Simulation summary

## additional Cl atom in a-TaC, in one cell, at the most stable site, with nearby atoms Ta 2.57, Ta 2.57, Ta 2.60, Ta 2.61, C 2.84, C 2.90 Å away
DFT-r2SCAN results
remark: a most stable site has a host atom moved to another place, and a lower one may have been missed; a learned potential made the glass
vibrational frequency of Cl in the fixed host (lowest of three modes): 206 cm⁻¹
vibrational frequency of Cl in the fixed host (middle of three modes): 229 cm⁻¹
vibrational frequency of Cl in the fixed host (highest of three modes): 312 cm⁻¹

## additional Cl atom in a-Ru₈₀P₂₀, in one cell, at the highest saddle of the easiest endless path, with nearby atoms Ru 2.25, Ru 2.27, Ru 2.29, Ru 2.37 Å away
DFT-r2SCAN results
remark: a learned potential made the glass; no mode is imaginary here, as the unstable one also moves the host
vibrational frequency of Cl in the fixed host (lowest of three modes): 260 cm⁻¹
vibrational frequency of Cl in the fixed host (middle of three modes): 316 cm⁻¹
vibrational frequency of Cl in the fixed host (highest of three modes): 382 cm⁻¹

## transition state of chlorine in-diffusion at the Al–Ru-terminated RuAl(110) surface, 1.3 Cl atoms/nm², between its most stable site on the surface and that 2.15 to 4.3 Å deep
rev-vdW-DF2 results
remark: the saddle leads to a state with a displaced host atom
vibrational frequency of Cl in the fixed host (lower of two modes across the path): 251 cm⁻¹
vibrational frequency of Cl in the fixed host (higher of two modes across the path): 309 cm⁻¹